First-principles data

Ga5Al2As7 (space group Imm2), Ge substituting for Ga (site 3 of 3), 1 in 10 | BEEF-vdW (remark: doubtful: it includes the strain energy of another functional's geometry) | substitution energy: 1.23 eV
Ba3BiO (space group No. 221), Ge_Bi, sublattice concentration 1/8 | vdW-DF3-opt2 (remark: doubtful: it includes the strain energy of another functional's geometry) | substitution energy: 0.83 eV
KMo2O2Cl7 (space group No. 15), F_Cl (site 4 of 4), sublattice concentration 1/14 | WC (remark: doubtful: it includes the strain energy of another functional's geometry) | substitution energy: -1.73 eV
InGaSe2 (space group No. 25), Cd_Ga (site 2 of 2), sublattice concentration 1/8 | r2SCAN+rVV10 (remark: doubtful: it includes the strain energy of another functional's geometry) | substitution energy: 0.94 eV